Calculated properties

Task: estimate the LAK ΔSCF on r2SCAN geometries result for a Zr atom (bonded to 7 O at 2.06 to 2.40 Å; 4.8 Å into the amorphous ZrO2 from the electrode's outer plane) in a stack of amorphous ZrO2 between Pt(111) electrodes (remark: atoms' shifts narrowly missed their lab check; one small model of the interface; the oxide's binding energies are probably too high).
Answer: Zr 3d binding-energy shift from gaseous ZrF4 (Fermi-level reference for the solid, vacuum-level reference for the gas) -9.47 eV

Task: estimate the r2SCAN+rVV10 result for a freestanding (001)-oriented Hf0.5Zr0.5O2 thin film 6 cation layers thick, cut from the ferroelectric orthorhombic Pca2_1 phase (polar axis c, Hf and Zr in alternate planes, at -1.5% biaxial strain, bare, faces named by its polarization as cut) (remark: not checked against measurements; the film left that phase as it relaxed, and what it became depends on the search; the k-mesh can miss a band edge).
Answer: ionization energy I at the face with positive polarization charge 7.47 eV, ionisation energy I of the surface with negative bound charge 7.48 eV, electron affinity of the positive polar surface 3.26 eV, electron affinity (EA) on the face with negative polarisation charge 3.26 eV and computed band gap (counting any surface states) 4.22 eV

Q: What does scalar-relativistic Hartree-Fock give for the Ga + Sn system (two neutral atoms in free space) (lowest electronic state found, head-on collision, vs. center-of-mass energy) (remark: not checked against measurements)?
A: The closest-approach distance at 1000 eV is 0.639 Å and the closest-approach distance at 3000 eV is 0.4593 Å.

Task: estimate the CCSD(T)//ωB97X-D3(BJ) result for gaseous InMe(NH3) (name: ammine(methyl)indium) (remark: not checked against measurements; the ion is at best metastable; a dipole-bound anion wouldn't show in this basis).
Answer: adiabatic EA with the anion optimized to a complex of weakly interacting fragments -0.04 eV

Q: What does PBE0-D3(BJ)//ωB97X-D3(BJ) give for the separation of gas-phase Pd(O2CH) into neutral Pd and O2CH fragments (remark: not checked against measurements)?
A: The 0 K bond dissociation energy is 2.91 eV.

Q: What does rev-vdW-DF2 on r2SCAN+rVV10 geometries give for one Ta atom on free-standing monolayer 1H-MoS2 with three empty S columns about one ring (remark: not checked against measurements; leaving the opening costs more)?
A: The ΔE‡ for passage through the sheet, relative to the landing site is 2.16 eV and the energy barrier for passing through the monolayer from its lowest-energy site is 2.11 eV.

Task: estimate the r2SCAN with HSE06 band edges + a hydrogenic model with r2SCAN's band mass result for interstitial Li in zinc-blende AlAs in F-43m (in the growth that favours it most, with chemical potentials relative to the elements of -0.69 eV for Li) (remark: a lower state may be missing; not checked against measurements).
Answer: formation energy in the 0 charge state with the Fermi level at the valence band maximum 1.19 eV

Task: estimate the B2GP-PLYP-D3(BJ)//ωB97X-D3(BJ) result for the gas-phase dissociation Si(NMe2)3(OEt) → Si(NMe2)2(OEt) + NMe2 (remark: not checked against measurements).
Answer: 0 K bond dissociation energy 4.27 eV

Task: estimate the optB88-vdW//rev-vdW-DF2 result for SiH2I on the (111) surface of copper (remark: the same calculation in rev-vdW-DF2 missed its lab check).
Answer: formation energy E_f with respect to gaseous SiH4, HI and H2 -1.72 eV

Q: What does HSE06 ΔSCF on r2SCAN geometries give for S on Ge's site next to interstitial O in diamond-cubic Ge in Fd-3m (at the measured lattice, charge 0, atom: Ge with 1 O at 1.77 Å, 1 S at 2.34 Å and 2 Ge at 2.42 to 2.46 Å, 1.8 Å from the defect) (remark: such values missed their lab check; one k-point can split like atoms by about 0.3 eV; it made Ge-O's shifts about four times too small)?
A: The Ge 2p core-level binding energy shift from the defect-free crystal is 0.91 eV.

Task: estimate the r2SCAN ΔSCF on r2SCAN+rVV10 geometries result for an O atom (bonded to C, and to Ru of the surface; one of 3 alike) of intact adsorbed dicobalt hexacarbonyl tert-butylacetylene on clean (110) surface of RuAl (surface coverage 1.00 nm⁻²) (remark: not checked against measurements; at best metastable, as a reacted form is lower).
Answer: core-level O 1s binding-energy shift (relative to O bonded to C in gaseous CCTBA, after adding the adsorbate-free surface's work function) -3.99 eV, initial-state part of the O 1s shift (relative to O bonded to C in gaseous CCTBA, after adding the adsorbate-free surface's work function) -0.96 eV and final-state (screening) part of the O 1s shift (relative to O bonded to C in gaseous CCTBA, after adding the adsorbate-free surface's work function) -3.03 eV

Task: estimate the r2SCAN on HSE06 geometries result for a vanadium-on-Si substitution in alpha-quartz silica (charge -1, spin 1, about C2 symmetry, nucleus: O with 1 Si at 1.58 Å and 1 V at 1.86 Å, 1.86 Å from the atom with the most spin, mean of 4 alike) (remark: in a test radical the isotropic part was over 25% off the all-electron value).
Answer: ¹⁷O hyperfine coupling (Axx + Ayy + Azz)/3 1.31 MHz and ¹⁷O anisotropic hfi parameter (A∥ − a)/2 1.35 MHz

Q: What does LAK ΔSCF on r2SCAN geometries give for a Zn atom (with a share of the trapped electrons; neighbours O at 1.96 and 1.96 Å; nearest metal Zn at 2.47 Å; 1.36 Å from the defect) at an O vacancy (charge 0; the missing O was bonded to 4 Zn; nearest metals Zn at 1.4 Å, Zn at 1.7 Å, Zn at 2.1 Å, Zn at 2.5 Å and Zn at 3.6 Å) in amorphous indium-zinc oxide (1:5 In:Zn) (remark: not checked against measurements; a learned potential made the glass)?
A: The XPS chemical shift ΔEb of the Zn 2p level relative to its mean in the defect-free film is 0.73 eV.

Task: estimate the RPBE//rev-vdW-DF2 result for Ta((CH3)3CN)(N(CH3)2)2(NH3) adsorbed on N-terminated ε-TaN(10-11) (remark: the same calculation in rev-vdW-DF2 missed its lab check).
Answer: energy of formation from Ta(s), CH4(g), NH3(g) and H2(g) 5.96 eV

Task: estimate the r2SCAN-D4//PBE0-D3(BJ) result for the gas-phase reaction Co(MeCp)(C2H4)2 + H2 → CoH(C2H4)2 + MeCpH (remark: not checked against measurements; the products need a change of spin; a lower saddle may have been missed; oxidative addition wasn't searched).
Answer: single-step enthalpy of the transition state relative to separated reactants at 298 K 188.8 kJ/mol

Task: estimate the HSE06 on r2SCAN geometries result for a Zn atom (bonded to 4 O; 2.27 Å from the defect) at an O vacancy (charge +2; the missing O was bonded to 2 Ga and 2 Zn; nearest metals Ga at 1.8 Å, Zn at 2.3 Å, Zn at 2.6 Å, Ga at 2.6 Å and Zn at 3.0 Å) in amorphous Ga-Zn oxide (Ga:Zn = 2:1) (remark: such values missed their lab check; a learned potential made the glass; includes a lasting rearrangement of the glass).
Answer: ⁶⁷Zn C_Q 36.1 MHz

Q: What does hybrid DFT (HSE06) give for a Zn-on-C substitution (ZnC) in 3C-silicon carbide in No. 216 (q = +4, Zn displaced from the lattice site on relaxation, similar to a vacancy–interstitial complex) (remark: from a small supercell, whose images affect the defect strongly)?
A: The on-site force constant of Zn along the softest direction is 7.8 eV/Å², the intermediate principal value of the onsite force-constant tensor Φii of the zinc atom is 14.9 eV/Å² and the largest eigenvalue of the on-site force-constant matrix of Zn is 14.9 eV/Å².

Q: What does DFT (r2SCAN) give for the 108 O atoms in amorphous indium-gallium oxide (2:1 In:Ga) (sample 1, generated by quenching, no defect introduced) (remark: not checked against measurements; a learned potential made the glass)?
A: The O 1s XPS binding energy shift from the all-O average (initial-state approximation, mean of the 35 sites bonded to 2 In and 1 Ga) is -0.14 eV, the O 1s XPS binding energy shift from the all-O average (initial-state approximation, mean of the 9 sites bonded to 2 In and 2 Ga) is 0.33 eV, the initial-state O 1s core-level shift (CLS) from the mean binding energy of all O sites, averaged over the 11 with 3 In nearest neighbours is -0.31 eV, the O 1s XPS binding energy shift from the all-O average (initial-state approximation, mean of the 17 sites bonded to 3 In and 1 Ga) is 0.09 eV, the initial-state O 1s core-level shift (CLS) from the mean binding energy of all O sites, averaged over the 20 with 4 In nearest neighbours is 0.03 eV and the O 1s XPS binding energy shift from the all-O average (initial-state approximation, mean of the 13 sites bonded to 1 In and 2 Ga) is 0.10 eV.

Task: estimate the harmonic transition-state theory on rev-vdW-DF2 result for the elementary step SiH3Br* + * → SiH2Br* + H* on C54-TiSi2(111) with Si termination (remark: this method missed its lab check on barriers; the saddle is mainly another motion than the bond's breaking).
Answer: log10 of the reverse rate coefficient in s⁻¹ per surface site at 300 °C, for unit coverages of the reacting species 6.2 and log10 of the probability of reaction per surface impingement from the gas at 300 °C -1.8

Task: estimate the B3LYP-D4/C-PCM with no outer waters result for aqueous-phase [Ce(H2PO4)(OH)(H2O)6]2+ (dodecahedral, singlet, ligand bound by 1 phosphoryl O, protonated at phosphoryl O ×2; ligand, in any protonation state: phosphate).
Answer: harmonic wavenumber of the highest-frequency mode 3824 cm⁻¹

Task: estimate the r2SCAN+rVV10 result for one chromium atom on free-standing monolayer 1H-MoTe2 with oxygen in place of one tellurium of the upper face (at the site where it settles coming from above).
Answer: atoms-in-molecules (AIM) charge on Cr 0.77 e, Hirshfeld moment on Cr 4.49 μB, total magnetization 6 μB, nearest-neighbor Cr–O distance 1.96 Å, nearest-neighbor Cr–Te distance 2.89 Å and nearest-neighbor Cr–Mo distance 2.99 Å

Q: What does r2SCAN+rVV10 give for the band of the bend of OH bonded to two Hf (the higher in wavenumber of 2 such; 2 modes per cell) at the reacting site before the step OH* + EtSH → SEt* + H2O on HfO2(-111) (monoclinic, hydroxylated, terminal OH 2.3/nm², bridging OH 2.3/nm²) (lateral cell size 1.3 nm²) (remark: such values missed their lab check in r2SCAN+rVV10)?
A: The harmonic vibrational frequency of the band's lowest mode is 1080 cm⁻¹ and the highest harmonic frequency in the band is 1088 cm⁻¹.

Q: What does r2SCAN-D4//ωB97X-D3(BJ) give for the gas-phase dissociation SiBr(OMe)3 → SiBr(OMe)2 + OCH3 (remark: not checked against measurements)?
A: The 0 K bond dissociation energy is 4.81 eV.

Task: estimate the optB88-vdW//rev-vdW-DF2 result for a (010) slab of zirconium disilicide in No. 63 (outer planes as cut: Si/Zr/Si2/Zr at depths of 0.0/0.8/2.9/5.0 Å, axes: 3.7 × 14.8 × 3.7 Å) (remark: not checked against measurements).
Answer: work function 4.42 eV
In experiments on ZrSi2 (Cmcm), the work function is 4.1 eV.